Computed values

crystal & symmetry & case & theory & remark & mean phonon-defect scattering rate τ⁻¹ at 1.5 THz from the force-constant perturbation V$_{K}$ alone [ns⁻¹] & mean phonon-defect scattering rate τ⁻¹ at 2 THz from the force-constant perturbation V$_{K}$ alone [ns⁻¹] & mean phonon-defect scattering rate τ⁻¹ at 3 THz from the force-constant perturbation V$_{K}$ alone [ns⁻¹] & mean phonon-defect scattering rate τ⁻¹ at 4 THz from the force-constant perturbation V$_{K}$ alone [ns⁻¹] & mean phonon-defect scattering rate τ⁻¹ at 6 THz from the force-constant perturbation V$_{K}$ alone [ns⁻¹] \\
\hline
β-Ga$_{2}$O$_{3}$ & C2/m & gallium-site beryllium, tetrahedral Ga site, charge +1, no free-carrier scattering, 1e20 defects/cm³ & HSE06 (partly with r²SCAN force constants) + T-matrix and Boltzmann transport & the same calculation in r2SCAN missed its lab check on dopants that give free carriers; the defect's scattering is probably a little low & 7.3 & 39 & 95 & 95 & 100 \\